DFT results

[Boltzmann equation in PET-MAD, on a structure that the potential relaxed and DFT didn't] PtSb2 (space group Pa-3), temperature: 300: relative weight of the Wigner coherence term in κ_lat at 300 K (BTE with an ML interatomic potential) = 0.73 %, τ_4ph⁻¹/τ_tot⁻¹ for heat-carrying phonons at T = 300 K (machine-learned potential, Boltzmann equation) = 4.2 %, thermal-conductivity-weighted median phonon mean free path at 300 K from the BTE with a machine-learning interatomic potential = 117.2 nm, lattice thermal conductivity along the a axis at 300 K from the Boltzmann transport equation with a machine learning interatomic potential = 14.80 W m-1 K-1, bb component of the lattice thermal conductivity tensor at 300 K (BTE with MLIP force constants) = 14.80 W m-1 K-1, κ_L,c(300 K) from MLIP + phonon BTE = 14.80 W m-1 K-1 [measured: thermal conductivity = 39 W/(m K) (300 K), thermal conductivity = 0.39 W/(cm K) (single crystal, 300 K, p-type sample, intrinsic range)]
[Boltzmann equation in PET-MAD, on a structure that the potential relaxed and DFT didn't] trigonal CaMgHgP2 (calcium magnesium mercury phosphide) (space group No. 156), temperature: 300: relative weight of the Wigner coherence term in κ_lat at 300 K (BTE with an ML interatomic potential) = 4.86 %, τ_4ph⁻¹/τ_tot⁻¹ for heat-carrying phonons at T = 300 K (machine-learned potential, Boltzmann equation) = 9.4 %, thermal-conductivity-weighted median phonon mean free path at 300 K from the BTE with a machine-learning interatomic potential = 28.1 nm, lattice thermal conductivity along the a axis at 300 K from the Boltzmann transport equation with a machine learning interatomic potential = 2.41 W m-1 K-1, bb component of the lattice thermal conductivity tensor at 300 K (BTE with MLIP force constants) = 2.41 W m-1 K-1, κ_L,c(300 K) from MLIP + phonon BTE = 1.94 W m-1 K-1
[Boltzmann equation in PET-OMat, on a structure that the potential relaxed and DFT didn't] monoclinic Co2Mn5O8 (cobalt manganese oxide) (space group No. 4), temperature: 300: relative weight of the Wigner coherence term in κ_lat at 300 K (BTE with an ML interatomic potential) = 11.93 %, τ_4ph⁻¹/τ_tot⁻¹ for heat-carrying phonons at T = 300 K (machine-learned potential, Boltzmann equation) = 8.1 %, thermal-conductivity-weighted median phonon mean free path at 300 K from the BTE with a machine-learning interatomic potential = 17.7 nm, lattice thermal conductivity along the a axis at 300 K from the Boltzmann transport equation with a machine learning interatomic potential = 3.11 W m-1 K-1, bb component of the lattice thermal conductivity tensor at 300 K (BTE with MLIP force constants) = 4.11 W m-1 K-1, κ_L,c(300 K) from MLIP + phonon BTE = 2.72 W m-1 K-1
[Boltzmann equation in PET-MAD, on a structure that the potential relaxed and DFT didn't] tetragonal ZnBeTe2 (zinc beryllium telluride) (space group No. 122), temperature: 300: relative weight of the Wigner coherence term in κ_lat at 300 K (BTE with an ML interatomic potential) = 0.77 %, τ_4ph⁻¹/τ_tot⁻¹ for heat-carrying phonons at T = 300 K (machine-learned potential, Boltzmann equation) = 8.6 %, thermal-conductivity-weighted median phonon mean free path at 300 K from the BTE with a machine-learning interatomic potential = 299.3 nm, lattice thermal conductivity along the a axis at 300 K from the Boltzmann transport equation with a machine learning interatomic potential = 18.06 W m-1 K-1, bb component of the lattice thermal conductivity tensor at 300 K (BTE with MLIP force constants) = 18.06 W m-1 K-1, κ_L,c(300 K) from MLIP + phonon BTE = 16.33 W m-1 K-1
[Boltzmann equation in PET-MAD, on a structure that the potential relaxed and DFT didn't] tetragonal Cu2ZnTiSe4 (copper zinc titanium selenide) (space group No. 82), temperature: 300: relative weight of the Wigner coherence term in κ_lat at 300 K (BTE with an ML interatomic potential) = 3.08 %, τ_4ph⁻¹/τ_tot⁻¹ for heat-carrying phonons at T = 300 K (machine-learned potential, Boltzmann equation) = 20.6 %, thermal-conductivity-weighted median phonon mean free path at 300 K from the BTE with a machine-learning interatomic potential = 143.0 nm, lattice thermal conductivity along the a axis at 300 K from the Boltzmann transport equation with a machine learning interatomic potential = 3.54 W m-1 K-1, bb component of the lattice thermal conductivity tensor at 300 K (BTE with MLIP force constants) = 3.54 W m-1 K-1, κ_L,c(300 K) from MLIP + phonon BTE = 3.60 W m-1 K-1
[Boltzmann equation in PET-MAD, on a structure that the potential relaxed and DFT didn't] monoclinic V2O5 (vanadium oxide) (space group No. 12), temperature: 300: relative weight of the Wigner coherence term in κ_lat at 300 K (BTE with an ML interatomic potential) = 7.62 %, τ_4ph⁻¹/τ_tot⁻¹ for heat-carrying phonons at T = 300 K (machine-learned potential, Boltzmann equation) = 16.2 %, thermal-conductivity-weighted median phonon mean free path at 300 K from the BTE with a machine-learning interatomic potential = 13.3 nm, lattice thermal conductivity along the a axis at 300 K from the Boltzmann transport equation with a machine learning interatomic potential = 4.48 W m-1 K-1, bb component of the lattice thermal conductivity tensor at 300 K (BTE with MLIP force constants) = 7.51 W m-1 K-1, κ_L,c(300 K) from MLIP + phonon BTE = 1.98 W m-1 K-1 [measured: V2O5 (Pmmn): thermal conductivity = 4.4 W/(m K) (298 K)]
[Boltzmann equation in PET-MAD, on a structure that the potential relaxed and DFT didn't] tetragonal Sn2Ge (tin germanide) (space group No. 96), temperature: 300: relative weight of the Wigner coherence term in κ_lat at 300 K (BTE with an ML interatomic potential) = 1.19 %, τ_4ph⁻¹/τ_tot⁻¹ for heat-carrying phonons at T = 300 K (machine-learned potential, Boltzmann equation) = 10.6 %, thermal-conductivity-weighted median phonon mean free path at 300 K from the BTE with a machine-learning interatomic potential = 210.7 nm, lattice thermal conductivity along the a axis at 300 K from the Boltzmann transport equation with a machine learning interatomic potential = 5.92 W m-1 K-1, bb component of the lattice thermal conductivity tensor at 300 K (BTE with MLIP force constants) = 5.92 W m-1 K-1, κ_L,c(300 K) from MLIP + phonon BTE = 3.99 W m-1 K-1
[Boltzmann equation in PET-MAD, on a structure that the potential relaxed and DFT didn't] monoclinic Ag4ZnP12 (silver zinc phosphide) (space group No. 4), temperature: 300: relative weight of the Wigner coherence term in κ_lat at 300 K (BTE with an ML interatomic potential) = 38.00 %, τ_4ph⁻¹/τ_tot⁻¹ for heat-carrying phonons at T = 300 K (machine-learned potential, Boltzmann equation) = 16.0 %, thermal-conductivity-weighted median phonon mean free path at 300 K from the BTE with a machine-learning interatomic potential = 2.5 nm, lattice thermal conductivity along the a axis at 300 K from the Boltzmann transport equation with a machine learning interatomic potential = 0.37 W m-1 K-1, bb component of the lattice thermal conductivity tensor at 300 K (BTE with MLIP force constants) = 0.60 W m-1 K-1, κ_L,c(300 K) from MLIP + phonon BTE = 0.67 W m-1 K-1
[Boltzmann equation in PET-MAD, on a structure that the potential relaxed and DFT didn't] Sc3AsSe3 (space group I4132), temperature: 300: relative weight of the Wigner coherence term in κ_lat at 300 K (BTE with an ML interatomic potential) = 8.78 %, τ_4ph⁻¹/τ_tot⁻¹ for heat-carrying phonons at T = 300 K (machine-learned potential, Boltzmann equation) = 4.6 %, thermal-conductivity-weighted median phonon mean free path at 300 K from the BTE with a machine-learning interatomic potential = 69.6 nm, lattice thermal conductivity along the a axis at 300 K from the Boltzmann transport equation with a machine learning interatomic potential = 5.16 W m-1 K-1, bb component of the lattice thermal conductivity tensor at 300 K (BTE with MLIP force constants) = 5.16 W m-1 K-1, κ_L,c(300 K) from MLIP + phonon BTE = 5.16 W m-1 K-1
[Boltzmann equation in PET-MAD, on a structure that the potential relaxed and DFT didn't] tetragonal Sr4PbO5 (strontium lead oxide) (space group No. 79), temperature: 300: relative weight of the Wigner coherence term in κ_lat at 300 K (BTE with an ML interatomic potential) = 24.83 %, τ_4ph⁻¹/τ_tot⁻¹ for heat-carrying phonons at T = 300 K (machine-learned potential, Boltzmann equation) = 15.5 %, thermal-conductivity-weighted median phonon mean free path at 300 K from the BTE with a machine-learning interatomic potential = 6.0 nm, lattice thermal conductivity along the a axis at 300 K from the Boltzmann transport equation with a machine learning interatomic potential = 1.86 W m-1 K-1, bb component of the lattice thermal conductivity tensor at 300 K (BTE with MLIP force constants) = 1.86 W m-1 K-1, κ_L,c(300 K) from MLIP + phonon BTE = 2.01 W m-1 K-1
[Boltzmann equation in PET-MAD, on a structure that the potential relaxed and DFT didn't] tetragonal CdIn2SnP4 (cadmium indium tin phosphide) (space group No. 82), temperature: 300: relative weight of the Wigner coherence term in κ_lat at 300 K (BTE with an ML interatomic potential) = 0.43 %, τ_4ph⁻¹/τ_tot⁻¹ for heat-carrying phonons at T = 300 K (machine-learned potential, Boltzmann equation) = 17.5 %, thermal-conductivity-weighted median phonon mean free path at 300 K from the BTE with a machine-learning interatomic potential = 448.4 nm, lattice thermal conductivity along the a axis at 300 K from the Boltzmann transport equation with a machine learning interatomic potential = 26.64 W m-1 K-1, bb component of the lattice thermal conductivity tensor at 300 K (BTE with MLIP force constants) = 26.64 W m-1 K-1, κ_L,c(300 K) from MLIP + phonon BTE = 25.14 W m-1 K-1
[Boltzmann equation in PET-MAD, on a structure that the potential relaxed and DFT didn't] monoclinic Na2InAlSn4 intermetallic (space group No. 4), temperature: 300: relative weight of the Wigner coherence term in κ_lat at 300 K (BTE with an ML interatomic potential) = 20.24 %, τ_4ph⁻¹/τ_tot⁻¹ for heat-carrying phonons at T = 300 K (machine-learned potential, Boltzmann equation) = 15.3 %, thermal-conductivity-weighted median phonon mean free path at 300 K from the BTE with a machine-learning interatomic potential = 19.0 nm, lattice thermal conductivity along the a axis at 300 K from the Boltzmann transport equation with a machine learning interatomic potential = 0.64 W m-1 K-1, bb component of the lattice thermal conductivity tensor at 300 K (BTE with MLIP force constants) = 0.56 W m-1 K-1, κ_L,c(300 K) from MLIP + phonon BTE = 0.74 W m-1 K-1
[Boltzmann equation in PET-MAD, on a structure that the potential relaxed and DFT didn't] orthorhombic MgBeSiTe4 (space group No. 16), temperature: 300: relative weight of the Wigner coherence term in κ_lat at 300 K (BTE with an ML interatomic potential) = 1.00 %, τ_4ph⁻¹/τ_tot⁻¹ for heat-carrying phonons at T = 300 K (machine-learned potential, Boltzmann equation) = 8.0 %, thermal-conductivity-weighted median phonon mean free path at 300 K from the BTE with a machine-learning interatomic potential = 63.2 nm, lattice thermal conductivity along the a axis at 300 K from the Boltzmann transport equation with a machine learning interatomic potential = 9.31 W m-1 K-1, bb component of the lattice thermal conductivity tensor at 300 K (BTE with MLIP force constants) = 9.38 W m-1 K-1, κ_L,c(300 K) from MLIP + phonon BTE = 4.52 W m-1 K-1
[Boltzmann equation in PET-MAD, on a structure that the potential relaxed and DFT didn't] monoclinic Tl2Ca2O5 (thallium calcium oxide) (space group No. 12), temperature: 300: relative weight of the Wigner coherence term in κ_lat at 300 K (BTE with an ML interatomic potential) = 18.37 %, τ_4ph⁻¹/τ_tot⁻¹ for heat-carrying phonons at T = 300 K (machine-learned potential, Boltzmann equation) = 9.0 %, thermal-conductivity-weighted median phonon mean free path at 300 K from the BTE with a machine-learning interatomic potential = 8.8 nm, lattice thermal conductivity along the a axis at 300 K from the Boltzmann transport equation with a machine learning interatomic potential = 1.99 W m-1 K-1, bb component of the lattice thermal conductivity tensor at 300 K (BTE with MLIP force constants) = 3.95 W m-1 K-1, κ_L,c(300 K) from MLIP + phonon BTE = 1.58 W m-1 K-1
[Boltzmann equation in PET-MAD, on a structure that the potential relaxed and DFT didn't] NaYF4 (space group I41/amd), temperature: 300: relative weight of the Wigner coherence term in κ_lat at 300 K (BTE with an ML interatomic potential) = 19.28 %, τ_4ph⁻¹/τ_tot⁻¹ for heat-carrying phonons at T = 300 K (machine-learned potential, Boltzmann equation) = 10.0 %, thermal-conductivity-weighted median phonon mean free path at 300 K from the BTE with a machine-learning interatomic potential = 8.0 nm, lattice thermal conductivity along the a axis at 300 K from the Boltzmann transport equation with a machine learning interatomic potential = 3.26 W m-1 K-1, bb component of the lattice thermal conductivity tensor at 300 K (BTE with MLIP force constants) = 3.26 W m-1 K-1, κ_L,c(300 K) from MLIP + phonon BTE = 3.19 W m-1 K-1
[Boltzmann equation in PET-MAD, on a structure that the potential relaxed and DFT didn't] rhombohedral MgHf3Pt3CuSn3Sb (space group No. 160), temperature: 300: relative weight of the Wigner coherence term in κ_lat at 300 K (BTE with an ML interatomic potential) = 1.33 %, τ_4ph⁻¹/τ_tot⁻¹ for heat-carrying phonons at T = 300 K (machine-learned potential, Boltzmann equation) = 5.0 %, thermal-conductivity-weighted median phonon mean free path at 300 K from the BTE with a machine-learning interatomic potential = 52.7 nm, lattice thermal conductivity along the a axis at 300 K from the Boltzmann transport equation with a machine learning interatomic potential = 7.09 W m-1 K-1, bb component of the lattice thermal conductivity tensor at 300 K (BTE with MLIP force constants) = 7.09 W m-1 K-1, κ_L,c(300 K) from MLIP + phonon BTE = 4.03 W m-1 K-1